Calculated properties

Crystal & Space group & System & Functional & Remark & Result & measured \\
\hline
ordered Hf$_{0.8}$Zr$_{0.2}$N & Immm & - & PBE & - & E$_f$ -1.76 eV/atom & - \\
1T-titanium(IV) selenide & - & - & PBE & doubtful: it includes the strain energy of another functional's geometry & E$_f$ -1.10 eV/atom & - \\
ordered SnTe$_{0.75}$S$_{0.75}$Se$_{0.5}$ & - & 2D sheet & PBEsol & doubtful & vacuum work function 5.05 eV & - \\
NiCuSe$_2$ & P3m1 & neutral V$_{\mathrm{Ni}}$ (next to 3 Ni and 3 Se), 36-atom cell & PBEsol & - & density of states within about 0.4 eV of the Fermi energy 0.560 states/eV per atom & - \\
antimonselite (diantimony triselenide) & - & 2D sheet, 2 layers & LDA & - & calculated minimum direct band gap 0.794 eV & bulk Sb2Se3 (orthorhombic, Pnma): smallest direct gap 1.17 eV (298 K) \\
InGa5As6 & Cm & (010) surface, 18.2 Å film & LDA & - & IP 4.91 eV & - \\
cassiterite (tin(IV) oxide) & - & (0 0 1)-oriented surface, 8.0 Å film & PW91 & doubtful: it includes the strain energy of another functional's geometry & surface formation energy 1.87 J/m2 & - \\
Zn4S2SeTe & Cm & (010) surface, 4.0 Å film & HSE06@PBE & - & IP 6.54 eV & - \\
CdZn$_2$O$_3$ (1 0 0) surface & Cmc2$_1$ & 10.2 Å film & SevenNet-l3i5 (machine-learned potential) & - & surface formation energy 0.84 J/m2 & - \\
AlGaO$_3$ (11$\bar{2}$0) surface & R3c & 4.9 Å film & HSE06@PBE & - & IP 8.13 eV & - \\
Bi$_3$SbTe$_6$ & - & 2D sheet & PBEsol & - & a 4.316 Å; lattice parameter b 7.488 Å; mean nearest-neighbour distance 3.043 Å; height difference Δz between the highest and lowest atoms 7.490 Å; avg. distance from Te to its 3 NNs 3.081 Å & - \\
ordered In$_{0.5}$Ga$_{0.5}$Se & R3m & Pb$_{\mathrm{Ga}}$, 25% Pb & r²SCAN+D3(BJ) & - & calculated HOMO-LUMO energy gap ΔE$_{HL}$ 0.000 eV & - \\
Al$_2$LaCeSi$_2$ & Imm2 & - & PET-OMat-S (machine-learned potential) & - & bulk modulus 76 GPa & - \\
ordered In$_{0.2}$Ga$_{0.4}$Al$_{0.4}$As (0 1 0) surface & Cm & 8.2 Å film & PBE & - & mean nearest-neighbour distance 2.488 Å; geometric slab thickness excluding atomic radii 6.929 Å; minimum interatomic distance 2.452 Å & - \\
ordered Sn$_{0.5}$Si$_{0.5}$O$_2$ (0 1 0) surface & Cmmm & 6.4 Å film & r2SCAN & - & calculated minimum direct band gap 2.394 eV & - \\
α-MnTe & P63/mmc & (11-20) surface, 6.3 Å film & LDA & not the ground state; doubtful: it includes the strain energy of another functional's geometry & surface formation energy 0.74 J/m2 & - \\